Calculated properties

InAuZrCl6 (P3m1) by HSE06 (remark: doubtful: it includes the strain energy of another functional's geometry) -> energy of mixing from In2ZrCl6 and Au2ZrCl6 in the P-3m1 structure -3.131 meV/atom